First-principles data

r²SCAN+rVV10 gives Rb3LaAc2Te6 (C2/m, No. 12) a number of 4p electrons per rubidium atom in filled states of 6.0, a barycentre of the filled part of the Rb 4p band referenced to the valence band edge E_v of -10.60 eV, a number of 5d electrons per lanthanum atom in filled states of 1.7, a number of 4f electrons per lanthanum atom in filled states of 0.2, a barycentre of the filled part of the La 4f band referenced to the valence band edge E_v of -0.58 eV and a number of 6d electrons per actinium atom in filled states of 1.8.
r²SCAN gives YNi4In6 (I-42m, No. 121) a number of 5p electrons per indium atom in filled states of 2.2 and an occupied In 5p band center relative to the Fermi level of -3.09 eV.
r²SCAN+U gives Rb3Pu2Br8 (C2/m, No. 12) a shortest Pu–Br distance of 2.88 angstrom and a shortest Rb–Br distance of 3.32 angstrom.
r²SCAN predicts that La8Sn5S (I-4) has a number of 5p electrons per tin atom in filled states of 3.0, an occupied Sn 5p band center relative to the Fermi level of -1.60 eV, a number of 3p electrons per sulfur atom in filled states of 4.6 and an occupied S 3p band center relative to the Fermi level of -4.31 eV.
r²SCAN gives Ag4ZnAl (Cmmm, No. 65) a bare plasma frequency ω_pl of 8.16 eV, a Fermi-surface rms average of v_F of 13.1 ×10⁵ m/s, a ρ_0 × λ of 9.90 ×10⁻¹⁶ Ω m², a minimum plasma frequency of 7.37 eV, a largest principal value of ω_p of 8.58 eV and a ρ_0λ along the best axis of 9.10 ×10⁻¹⁶ Ω m².
r²SCAN gives VW2Pt8 (C2/m, No. 12) a computed energy band gap of 0.00 eV.
r²SCAN predicts that TiMn2Pt9 (P4/mmm, No. 123) has a shortest Mn–Pt distance of 2.75 angstrom, a Pt–Pt nearest-neighbor distance of 2.75 angstrom and a shortest Ti–Pt distance of 2.75 angstrom.
r²SCAN gives Rb2Li3GaO4 (Ibam, No. 72) a volume of 13.5 A^3/atom.
r²SCAN predicts that Sr2Au4ZnAl3 (P-4m2) has a number of 5d electrons per gold atom in filled states of 9.7, an occupied Au 5d band center relative to the Fermi level of -5.24 eV, a number of 3d electrons per zinc atom in filled states of 10, an occupied Zn 3d band center relative to the Fermi level of -7.55 eV, a number of 3p electrons per aluminum atom in filled states of 2.7 and an occupied Al 3p band center relative to the Fermi level of -2.90 eV.
r²SCAN gives Sr2PtAu3 (Pmm2, No. 25) an elastic tensor component C11 of 61.4 GPa, an elastic tensor component C12 of 36.5 GPa, an elastic tensor component C13 of 37.1 GPa, an elastic tensor component C22 of 120 GPa, an elastic tensor component C23 of 99.1 GPa and an elastic tensor component C33 of 117 GPa.
r²SCAN+rVV10 shifted to the HSE06 gap gives Rb2LiInP2 (Ibam, No. 72) a computed offset of the absorption onset above the band gap of 0.22 eV, an energy at which direct absorption first reaches 10 per micrometre of 2.66 eV, a direct optical absorption coefficient α at λ = 589 nm of 0.67 per μm and an ideal solar cell efficiency for a 0.5 μm thick absorber with direct absorption only of 17.9 %.
r²SCAN predicts that Na2NbF7 (C2/c) has a ΔE_f of -3.30 eV atom⁻¹.